| Compound | Symmetry | System | Theory | Energy of defect formation with the Fermi level at the gap centre [eV] |
|---|---|---|---|---|
| In3YS6 | P2_1/m | Tb replacing Y, at the allowed chemical potentials that minimize its formation energy | r2SCAN with HSE06 band edges | -0.01 |